C4H8N2S2 (No. 15), at 6 GPa / r2SCAN+D3(BJ) / calculated band gap: 3.5 eV
Mo2FeGaN (P4/mmm) / LDA / calculated band gap: 0.0 eV
Ni2Pd2In5Bi (No. 156) / HSE06 / calculated band gap: 0.0 eV
ScGe3O6H3 (No. 160), at 6 GPa / PBE0 / calculated band gap: 3.4 eV
C7H8N4S (No. 4), at 2 GPa / HSE06+D3 / calculated band gap: 3.3 eV
Sc4PtAg3 (No. 123) / HSE06 / calculated band gap: 0.0 eV
Hf5Ir (No. 65), at 4 GPa / MGGAC / calculated band gap: 0.0 eV
Sc3RhRu2Ge3 (No. 38) / AM05 / calculated band gap: 0.0 eV